AlGa4N4P [Imm2, no. 44], neutral nitrogen on the phosphorus site (N_P), calculated in a cell of 50 atoms
functional: HSE06
N(E) within ~0.4 eV of E_F: 0.003 states/eV per atom

In3Zr5 [Cmmm, no. 65], magnesium substitutional on indium (Mg_In) (next to 4 In and 8 Zr), 16.7% Mg substitution
functional: HSE06
N(E) within ~0.4 eV of E_F: 0.681 states/eV per atom

Cu2GdO4 [I41/a, no. 88], bromine substitutional on oxygen (Br_O), 1 out of 16
functional: PBEsol
N(E) within ~0.4 eV of E_F: 0.413 states/eV per atom
spin polarisation in the vicinity of the Fermi level: 8.28 %
net spin magnetization integrated over the cell: 31.9 μ_B
maximum atom-resolved spin moment: 6.878 μ_B

Y2Cu2GeSn [P3m1, no. 156], neutral vacant yttrium site (Va_Y) (site 1 of 2), calculated in a cell of 24 atoms
functional: BEEF-vdW
N(E) within ~0.4 eV of E_F: 0.395 states/eV per atom

MoV4Zr [F-43m, no. 216], niobium substitutional on vanadium (Nb_V), 1 out of 16
functional: HISS
N(E) within ~0.4 eV of E_F: 0.765 states/eV per atom

Au8PdAgSr2 [P-6m2, no. 187]
functional: rSCAN
remark: doubtful
N(E) within ~0.4 eV of E_F: 0.302 states/eV per atom

Cu2ZnGeS2Te2 [Fmm2], Ga substituting for Ge, 1 in 4
functional: LDA
N(E) within ~0.4 eV of E_F: 0.189 states/eV per atom

tungsten hemiboride [I4/mcm, no. 140], aluminum substitutional on boron (Al_B), 1 out of 8
functional: v2-sregTM
N(E) within ~0.4 eV of E_F: 0.542 states/eV per atom

InCoIrSc [F-43m, no. 216], neutral indium on the scandium site (In_Sc), calculated in a cell of 32 atoms
functional: PBEsol
N(E) within ~0.4 eV of E_F: 0.499 states/eV per atom

WLuBa2O6 [Fm-3m, no. 225], strontium substitutional on lutetium (Sr_Lu), 1 out of 4
functional: PBEsol
N(E) within ~0.4 eV of E_F: 0.286 states/eV per atom

gold [R-3m, no. 166]
functional: r²SCAN+D3(BJ)
N(E) within ~0.4 eV of E_F: 0.260 states/eV per atom

Sc5CN4 [I4/m, no. 87]
functional: MS2
N(E) within ~0.4 eV of E_F: 0.279 states/eV per atom